WC predicts that MnS4SiTl2 in #121 has a net magnetization of 0.00 μ_B/atom.
r²SCAN gives AlF6Rb3 in #87 a formation energy from the elements of -3.41 eV atom⁻¹.
vdW-DF gives S6Sn2Ti in #162 a volume of 24.4 Å^3/atom.
HSE06+D3(BJ) gives C29H23OP in #9 (at 0.5 GPa) (remark: doubtful: the cell isn't fully relaxed) a theoretical smallest valence-to-conduction band gap at the same k-point of 4.515 eV.
GGA-PBEsol gives Ge3PtSSe3 in #8 a B_0 of 31 GPa.
GGA-PBEsol predicts that Ba2MoO6Ti in #225 has a B_0 of 186 GPa.
MACE-MPA-0 (machine-learned potential) predicts that Al3As5BIn in #160 (+0.75% shear strain between [11-20] and [1-100]) has a ΔE vs. the undeformed cell of 0.124 meV per atom and a τ_shear of 0.232 GPa.
r²SCAN gives Ge6Ni6V in #191 a theoretical electronic band gap of 0.00 eV.